Calculated properties

Within PBE, Mo5Ge3 (space group I4/mcm, #140) (-1.6% (001) biaxial strain) is found to have a lattice parameter along the a axis of 9.733 Å, a unit-cell parameter c of 5.059 Å, a crystallographic density Dx of 9.667 g/cc, an average nearest-neighbor distance ⟨dNN⟩ of 2.552 Å, a shortest Ge–neighbor distance in the first coordination shell of 2.530 Å and a maximum distance from Ge to its first-shell neighbors of 2.863 Å. Experimentally, unstrained Mo5Ge3 (W5Si3 type, I4/mcm) has a = 9.837, c = 4.973 Å.
TaVN2 (space group P-6) was studied in LDA, where its cell volume per atom equals 10.0 Å³ per atom.
Within LDA, rock salt titanium nitride (uniaxially strained by +1% along [001]) is found to have a lowest zone-centre optic mode frequency (negative when imaginary) of 520.3 cm⁻¹.
Within PBE, a sheet of NbW2S5Se (-1.5% uniaxial strain along a shortest lattice vector) is found to have a calculated band gap Eg of 0.00 eV.